Calculations on ordered SrPt4Sb2.5P3.5 (space group P1, No. 1) with TPSS (remark: doubtful: it includes the strain energy of another functional's geometry) yield a mixing enthalpy with respect to C2/c SrPt4Sb6 and C2/c SrPt4P6 of 63.68 meV atom⁻¹.
With PET-OMat-S (machine-learned potential), we obtain for ordered SrPt4Sb0.5P5.5 (space group P1, No. 1) a mixing enthalpy with respect to C2/c SrPt4Sb6 and C2/c SrPt4P6 of 35.11 meV atom⁻¹.